First-principles data

gas-phase dissociative electron attachment e⁻ + GeH3(OMe) → GeH2(OMe) + H⁻
functional: B2GP-PLYP-D3(BJ)//ωB97X-D3(BJ)
remark: not checked against measurements
thermochemical threshold energy at 0 K: 2.94 eV

the gas-phase ion-pair formation e⁻ + SiBr(OMe) → SiBr⁺ + OCH3⁻ + e⁻
functional: B2GP-PLYP-D3(BJ)//ωB97X-D3(BJ)
remark: not checked against measurements
thermochemical threshold energy at 0 K: 10.48 eV

gas-phase ion-pair formation e⁻ + ZrCpMe2 → ZrMe2⁺ + Cp⁻ + e⁻
functional: PBE0-D3(BJ)//ωB97X-D3(BJ)
remark: not checked against measurements
thermochemical threshold energy at 0 K: 8.90 eV

the gas-phase dissociative electron attachment e⁻ + VO(OiPr) → V(OiPr) + O⁻
functional: CCSD(T)//ωB97X-D3(BJ)
remark: not checked against measurements; some of this molecule's thresholds have a large triples correction
thermochemical threshold energy at 0 K: 5.32 eV

process Ru(O)H2(g) + e⁻ → RuH2(g) + O⁺(g) + 2e⁻
functional: PBE0-D3(BJ)//ωB97X-D3(BJ)
remark: not checked against measurements
thermochemical threshold energy at 0 K: 18.77 eV

gas-phase dissociative ionization e⁻ + SbCl2(OEt) → SbCl(OEt) + Cl⁺ + 2 e⁻
functional: B2GP-PLYP-D3(BJ)//ωB97X-D3(BJ)
remark: not checked against measurements
thermochemical threshold energy at 0 K: 16.42 eV

gas-phase dissociative electron attachment e⁻ + GeF4(NHMe2) → GeF4⁻ + HNMe2
functional: r2SCAN-D4//ωB97X-D3(BJ)
remark: not checked against measurements
thermochemical threshold energy at 0 K: -0.52 eV

the gas-phase ion-pair formation e⁻ + RuH2(CO)2 → RuH(CO)2⁺ + H⁻ + e⁻
functional: r2SCAN-D4//ωB97X-D3(BJ)
remark: not checked against measurements
thermochemical threshold energy at 0 K: 9.72 eV

gas-phase dissociative ionization e⁻ + Ni(MeCp)(allyl) → Ni(MeCp) + allyl⁺ + 2 e⁻
functional: ωB97M-V//ωB97X-D3(BJ)
remark: not checked against measurements
thermochemical threshold energy at 0 K: 10.92 eV

gas-phase ion-pair formation e⁻ + Rh(EtCp)(CO)2 → Rh(EtCp)(CO)⁻ + CO⁺ + e⁻
functional: PBE0-D3(BJ)//ωB97X-D3(BJ)
remark: not checked against measurements
thermochemical threshold energy at 0 K: 14.94 eV

the gas-phase dissociative ionization e⁻ + Ge(CH2SiMe3)Cl3 → Ge(CH2SiMe3)Cl2⁺ + Cl + 2 e⁻
functional: r2SCAN-D4//ωB97X-D3(BJ)
remark: not checked against measurements
thermochemical threshold energy at 0 K: 11.11 eV

electron-attachment-induced fragmentation of vapor-phase C2N2 into NCC⁻ and neutral N, parent molecule: cyanogen
functional: r2SCAN-D4//ωB97X-D3(BJ)
remark: not checked against measurements
thermochemical threshold energy at 0 K: 5.42 eV

the gas-phase dissociative electron attachment e⁻ + PCl2(OtBu) → PCl(OtBu)⁻ + Cl
functional: B2GP-PLYP-D3(BJ)//ωB97X-D3(BJ)
remark: not checked against measurements
thermochemical threshold energy at 0 K: 2.40 eV

the gas-phase dissociative electron attachment e⁻ + Si(O)H2 → SiH2 + O⁻
functional: PBE0-D3(BJ)//ωB97X-D3(BJ)
remark: not checked against measurements
thermochemical threshold energy at 0 K: 4.78 eV

gas-phase dissociative electron attachment e⁻ + Hf(OMe)3 → Hf(OMe)2 + OCH3⁻
functional: PBE0-D3(BJ)//ωB97X-D3(BJ)
remark: not checked against measurements
thermochemical threshold energy at 0 K: 3.47 eV

the gas-phase dissociative electron attachment e⁻ + AsOBr2 → AsOBr + Br⁻
functional: ωB97M-V//ωB97X-D3(BJ)
remark: not checked against measurements
thermochemical threshold energy at 0 K: -2.50 eV